When Sn2Si7C (R3m) (+1.5% biaxial strain in the (0001) plane) is calculated with PBEsol, the volume is 21 Å³/atom.